the Σ41 (443)[1-10] symmetric tilt grain boundary in CsCl-type IrAl by PBEsol (remark: not checked against measurements; may depend on the cell's size) -> work of separation 3.94 J/m²
Si (silicon), Asᵢ, most stable configuration of each charge state by HSE06 -> transition level above valence band (0/-1) 0.78 eV, pressure coefficient of the transition level's height above the valence band (0/-1) -8 meV/GPa, pressure coefficient of the transition level's depth below the conduction band (0/-1) -9 meV/GPa
amorphous gallium zinc oxide with an atomic Ga:Zn ratio of 1:2, O atom (bonded to 2 Ga and 1 Zn; 3.17 Å from the defect) at interstitial H (charge +1; as a hydroxyl; nearest metals Zn at 2.3 Å, Zn at 2.4 Å, Ga at 2.5 Å, Zn at 2.5 Å and Zn at 2.6 Å) by LAK on r2SCAN geometries (remark: such values missed their lab check; a learned potential made the glass) -> quadrupole coupling C_Q of ¹⁷O 5.42 MHz
gaseous GaMe(nBu), name: butyl(methyl)gallium by ωB97M-V//ωB97X-D3(BJ) -> Ga 4p share of the orbital emptied by vertical ionization 44 %, Ga 4s share of the orbital emptied by vertical ionization 21 %, C 2p share of the orbital emptied by vertical ionization 19 %, H 1s share of the orbital emptied by vertical ionization 5 %, share of the orbital emptied by vertical ionization that lies outside the free atoms' occupied shells 6 %, root-mean-square radius of the orbital emptied by vertical ionization 1.9 Å
clean W(110), MoF6 adsorbed on a full inhibitor layer of trimethoxy(propyl)silane (bound by Si(nPr)(OMe)3 → SiC5H13O2* + CH2O* + ½ H2; 2.0 per nm²), supercell area of 1.48 nm² by r2SCAN+rVV10 (remark: not checked against measurements; the adsorbed precursor is ionized, so this holds only at about one per cell) -> molecular adsorption energy (negative if bound) -2.29 eV
beta-Si3N4 (P63/m), P on Si's site, net spin 1 μB at charge 0 and 0 μB at charge -1, in a metastable form at charge 0 by DD-r2SCAN (remark: one charge is never the lowest (negative U); it has rearranged away from the named sites) -> transition level above valence band (0/-1) 3.82 eV, transition level below conduction band (0/-1) 3.13 eV
a-Si:H with 10 at.% H (H₁₂Si₁₀₈ model), one triplet O2 molecule, min.-energy site, 1 cell, d(center–nearest atom) = 2.39 Å in pristine glass, min. contact d(O···H) = 2.43 Å by r2SCAN on r2SCAN+rVV10 geometries (remark: not checked against measurements; a learned potential made the glass; the search can miss sites where the gas takes an electron or reacts; for the intact gas, which may also react with the glass) -> solution energy (from the free gas, negative if bound) 0.08 eV
cubic yttrium oxide, Ptᵢ by HSE06 (remark: a lower state may be missing; spin-orbit coupling matters here, and is left out; less sure for a partly filled d or f shell; the host's gap may be too narrow; this method missed its lab check) -> transition level above valence band (+2/0) 2.42 eV, transition level below conduction band (+2/0) 3.23 eV, transition level above valence band (0/-2) 4.02 eV, transition level below conduction band (0/-2) 1.63 eV
low quartz (silica), F_O–Fᵢ center, charge -1, spin 1/2, about C1 symmetry, nucleus: O with 2 Si at 1.60 to 1.65 Å, 1.65 Å from the atom with the most spin by PBEsol on HSE06 geometries (remark: this charge is never the stable one) -> isotropic ¹⁷O hyperfine coupling a -58.7 MHz, axial ¹⁷O hyperfine coupling b (A∥ = a + 2b) -15.4 MHz, quadrupole coupling eQVzz/h of ¹⁷O -4.30 MHz, net spin on the atom (in its Voronoi cell) 0.098 electrons
isolated slab with 4 metal-atom layers built from bulk antipolar Pbca Hf₀.₅Zr₀.₅O₂ in the (211) orientation, hkl relative to a 10.0 Å × 5.2 Å × 5.1 Å cell, alternating Hf and Zr cation planes, unpassivated by one-shot HSE06 on r2SCAN+rVV10 orbitals and geometries (remark: not checked against measurements; the k-mesh can miss a band edge) -> electron affinity (from the bulk band edge, face with the higher vacuum level) 2.56 eV, electron affinity (from the bulk band edge, face with the lower vacuum level) 2.53 eV
O_i in a-InGaZnO₄, at a site where it rests at charge 0 as a peroxide ion, with O bonded to Ga at 2.00 Å, Zn at 2.28 Å, and O bonded to Ga at 1.93 Å, Zn at 2.14 Å, In at 2.43 Å, Fermi level at the conduction band minimum, against ½O2 by HISS (remark: a learned potential made the glass; not checked against measurements, and a related check on crystals missed; one site in one model) -> formation energy (charge 0) 0.60 eV
the gas-phase dissociative electron attachment e⁻ + MeSH → CH2SH⁻ + H, parent molecule: methanethiol by PBE0-D3(BJ)//ωB97X-D3(BJ) (remark: not checked against measurements) -> thermochemical threshold energy at 0 K 3.42 eV
TaC (Fm-3m), cleavage on the (110) plane, cut between atomic planes 1.58 Å apart, with Ta and C outermost on both sides by r2SCAN (remark: r2SCAN probably overstates the clean faces' magnetism) -> traction (at a rigid opening of 0.15 Å) 28.6 GPa, traction (at a rigid opening of 0.3 Å) 44.7 GPa, traction (at a rigid opening of 0.45 Å) 52.0 GPa, traction (at a rigid opening of 0.56 Å) 53.4 GPa, traction (at a rigid opening of 0.6 Å) 53.3 GPa, traction (at a rigid opening of 0.8 Å) 49.0 GPa
amorphous In-Ga-Zn oxide (In:Ga:Zn = 5:1:3), Zn atom (bonded to 4 O at 1.91 to 2.02 Å), defect-free, quenched sample 1 by HSE06 on r2SCAN geometries (remark: such values missed their lab check; a learned potential made the glass) -> quadrupole coupling C_Q of ⁶⁷Zn 24.1 MHz
monoclinic P21/c HfO₂ with 18.8% cation-site La doping and 4.69% of O sites vacant for charge compensation, fully relaxed Hf₂₆La₆O₆₁ supercell, one special quasi-random structure by r2SCAN+rVV10 (remark: not checked against measurements) -> mean optical permittivity 4.48
hydroxylated monoclinic ZrO₂(1̄11) with 4.5 bridging OH nm⁻², H2 adsorbed on a full inhibitor layer of acetic acid (bound by AcOH + OH* → C2H3O2* + H2O; 4.5 per nm²), 1.33 nm² supercell, gas pressure 10 Pa by transition-state theory on r2SCAN+rVV10 (remark: this method missed its lab check on layers' densities and losses) -> log10 of the equilibrium fractional coverage by the intact molecule, ignoring reactions (250 °C) -7.5